DFT results

Within r2SCAN with HSE06 band edges, Sb-site N in half-Heusler PtDySb is found to have a number of unpaired electrons in the 0 charge state of 0.00 and a number of unpaired electrons in the -1 charge state of 1. A Hf interstitial in Hf<sub>3</sub>O<sub>3</sub>N<sub>2</sub> (space group Cm) was studied in r2SCAN with HSE06 band edges, where its spectral width of the emission at T = 300 K (h⁺ capture, initial q = +3) equals 0.54 eV. Within r2SCAN, tetragonal ReFeSr<sub>2</sub>O<sub>6</sub> is found to have a magnetic moment per atom of 0.3 Bohr magnetons per atom. As measured, ReFeSr2O6 (I4/m) has a saturation moment per atom of 0.27 μB (double perovskite). Sb<sub>i</sub> migration in In<sub>2</sub>O<sub>3</sub> (space group Ia-3) (bixbyite, q = +5) was studied in r2SCAN (remark: In r2SCAN a form with the displaced host atom further from the guest, or the host further rearranged, lies up to 1.4 eV below the lowest compact form), where its migration barrier for 3D percolation equals 1.81 eV. Within r2SCAN, a random alloy of Cu2Hg0.75Co0.25GeS4 (space group I-42m) is found to have an enthalpy of formation of -0.4 eV per atom. Within r2SCAN+rVV10 with HSE06 band edges, a Cu interstitial in As<sub>2</sub>SO<sub>6</sub> (space group P2<sub>1</sub>2<sub>1</sub>2) is found to have a number of unpaired electrons in the +2 charge state of 1, a number of unpaired electrons in the +1 charge state of 0.00, a number of unpaired electrons in the 0 charge state of 1 and a number of unpaired electrons in the -1 charge state of 0.00. Within r2SCAN+rVV10, the C<sub>6</sub>H<sub>8</sub>Cl<sub>2</sub>O<sub>4</sub>Pb<sub>2</sub>(0 0 1) surface (space group P2<sub>1</sub>/c) (outermost layer Cl (out of HOCl), subsurface PbH (out of PbHCO), half a plane of H, HCl (out of HOCl), O (out of HOCl), half a plane of H, CO (out of PbHCO), C, C, C, C, PbHCO, 2 H, HOCl, HO (out of HOCl) and 2 H, from the bulk band edges) is found to have a conduction band minimum below the vacuum level of 3.2 eV. the A-type Y<sub>2</sub>O<sub>3</sub>(0001) surface (outermost layer O, subsurface Y) was studied in r2SCAN, where its half the trace of the surface stress tensor (tensile positive) equals 4.3 N/m.